{"compound": "vitreous MgSiO₃", "system": "reaction Mg-O + H2 → Mg-H + H-O of one molecule with one Mg-O bond, site: 2.21 Å Mg–O bond (typical), attacked Mg CN 5 (O), leaving O with 2 Si and 1 Mg neighbours at 90° and 120° to the bond, end point of the reaction", "method": "r2SCAN+rVV10", "remark": "a learned potential made the glass; other bonds change too", "Bader charge on Mg at the site of attack [e]": 1.69, "partial charge (Bader) on the leaving O [e]": -1.54, "Bader charge q of the attacking H from the incoming molecule [e]": -0.75, "q_Bader(transferred H) [e]": 0.68}
{"compound": "vitreous CaMgSi₂O₆", "system": "reaction Mg-O + NH3 → Mg-NH2 + H-O of one molecule with one Mg-O bond, at one 1.96 Å bond picked as typical, with the attacked Mg bonded to 4 O, and the leaving O to 1 Si, 1 Mg and 1 Ca at angles of 104° and 127° to the bond, in the product", "method": "r2SCAN+rVV10", "remark": "a learned potential made the glass; other bonds change too; the attacked bond doesn't fully break", "Bader charge on Mg at the site of attack [e]": 1.69, "partial charge (Bader) on the leaving O [e]": -1.52, "q_Bader(N of the molecule) [e]": -1.52, "q_Bader(transferred H) [e]": 0.67}